Simulation summary

| Formula | Space group | Case | Functional | Remark | ΔE_sub [eV] |
|---|---|---|---|---|---|
| Ti₃HfCN₃ | Pm3̄m, cubic | Sn_Hf, 1 out of 4 | PET-MAD-S 1.6 (machine-learned potential) | - | 6.16 |
| eitelite Na₂MgC₂O₆ | - | Si_C, 1 out of 8 | PET-OMat-S (machine-learned potential) | - | -2.02 |
| AgTaF₆ | P4₂/mcm, tetragonal | Cl_F (site 1 of 2), 1 out of 24 | HSE | doubtful: it includes the strain energy of another functional's geometry | 2.35 |
| GeAs₂Te₄ | R3̄m, rhombohedral | Re_Te (3-fold site), 1 out of 16 | rVV10 | doubtful | 1.85 |
| MgB₄ | Pnma, orthorhombic | Pd_Mg, 1 out of 8 | OFR2 | doubtful: it includes the strain energy of another functional's geometry | 1.94 |
| In₇NP₆ | Cm, monoclinic | S_P (site 3 of 3), 1 out of 12 | HSE | doubtful: it includes the strain energy of another functional's geometry | -0.36 |
| BaNi₂Ge | P6₃/mmc, hexagonal | Sn_Ge, 1 out of 8 | r²SCAN+SOC | doubtful: it includes the strain energy of another functional's geometry | 0.45 |
| MnAu₂Al | P4/mmm, tetragonal | Ni_Mn, 1 out of 8 | GGA-PBEsol | not the ground state; doubtful: it relaxed to a cell whose proportions differ from the given one's by over 8% | -0.44 |